First-principles data

Task: estimate the HSE06 (partly with r²SCAN force constants) + T-matrix and Boltzmann transport result for ruthenium incorporated on the carbon sublattice (Ru_C) in β-silicon carbide (neutral, 1e20 defects/cm³) (remark: the same calculation in r2SCAN missed its lab check; from a small supercell, whose images affect the defect strongly).
Answer: defect contribution to the mean phonon scattering rate at 2 THz 2.4 ns⁻¹, defect contribution to the mean phonon scattering rate at 3 THz 730 ns⁻¹, defect contribution to the mean phonon scattering rate at 4 THz 35 ns⁻¹, defect contribution to the mean phonon scattering rate at 6 THz 39 ns⁻¹, defect contribution to the mean phonon scattering rate at 8 THz 140 ns⁻¹ and defect contribution to the mean phonon scattering rate at 12 THz 120 ns⁻¹

Q: What does HSE06 (partly with r²SCAN force constants) + T-matrix and Boltzmann transport give for phosphorus incorporated on the oxygen sublattice (P_O) in α-gallium oxide (R-3c) (charge -1, no free-carrier scattering, 1e20 defects/cm³) (remark: the same calculation in r2SCAN missed its lab check on dopants that give free carriers; the defect's scattering is probably a little low)?
A: The defect contribution to the mean phonon scattering rate at 1.5 THz is 8.4 ns⁻¹, the defect contribution to the mean phonon scattering rate at 2 THz is 58 ns⁻¹, the defect contribution to the mean phonon scattering rate at 3 THz is 190 ns⁻¹, the defect contribution to the mean phonon scattering rate at 4 THz is 130 ns⁻¹, the defect contribution to the mean phonon scattering rate at 6 THz is 130 ns⁻¹ and the defect contribution to the mean phonon scattering rate at 8 THz is 170 ns⁻¹.

Task: estimate the r²SCAN + T-matrix and Boltzmann transport result for substitutional cadmium (Cd_C) in cubic diamond (carbon) (charge +1, 3 unpaired electrons, no free-carrier scattering, 1e20 defects/cm³) (remark: this method missed its lab check on dopants that give free carriers; leaves out scattering by the defect's spin or reorientation).
Answer: defect contribution to the mean phonon scattering rate at 4 THz 22 ns⁻¹, defect contribution to the mean phonon scattering rate at 6 THz 260 ns⁻¹, defect contribution to the mean phonon scattering rate at 8 THz 43 ns⁻¹, defect contribution to the mean phonon scattering rate at 12 THz 50 ns⁻¹, defect contribution to the mean phonon scattering rate at 16 THz 110 ns⁻¹ and defect contribution to the mean phonon scattering rate at 24 THz 120 ns⁻¹